rocksalt TiC, uniaxial strain ∥ [001]: -2% by MACE-MPA-0 (machine-learned potential) → lowest optical phonon at the zone centre (negative if imaginary) 457.3 cm⁻¹
Ge3C (P63mc, hexagonal) by GFN1-xTB (tight binding) → lowest optical phonon at the zone centre (negative if imaginary) 44.83 cm⁻¹
SbTaF8 (Cmmm, orthorhombic) by PET-MAD-S 1.6+D3(BJ) (machine-learned potential) → lowest optical phonon at the zone centre (negative if imaginary) -163.6 cm⁻¹
YSc2InN4 (I-4m2, tetragonal) by SevenNet-l3i5 (machine-learned potential) → lowest optical phonon at the zone centre (negative if imaginary) 145.4 cm⁻¹
WTaFe2 (Fm-3m, cubic) by SevenNet-l3i5 (machine-learned potential) → lowest optical phonon at the zone centre (negative if imaginary) 36.10 cm⁻¹
GeBi2Te4, isolated sheet by DFT-LDA → lowest optical phonon at the zone centre (negative if imaginary) 29.79 cm⁻¹
CrFeO3 (R32, rhombohedral) by rigid-ion Morse (force field) → lowest optical phonon at the zone centre (negative if imaginary) 222.6 cm⁻¹
InGaSe2 (R3m) by PBE+D3(BJ) → lowest optical phonon at the zone centre (negative if imaginary) 45.10 cm⁻¹
SbI3, isolated sheet, isotropic in-plane strain of -1.6% by PET-OMat-S (machine-learned potential) → lowest optical phonon at the zone centre (negative if imaginary) 27.96 cm⁻¹
ordered Zr0.75Ti0.25N (P4/mmm, tetragonal), +1.5% isotropic strain within the (001) plane by PET-MAD-S 1.6 (machine-learned potential) → lowest optical phonon at the zone centre (negative if imaginary) 120.0 cm⁻¹
ordered Sn0.3Ge0.6Si0.1 (R3m, rhombohedral) by GFN1-xTB (tight binding) → lowest optical phonon at the zone centre (negative if imaginary) 26.84 cm⁻¹
spinel Co3O4, +1.5% isotropic strain within the (001) plane by DFT (PBE) (remark: doubtful) → lowest optical phonon at the zone centre (negative if imaginary) 160.8 cm⁻¹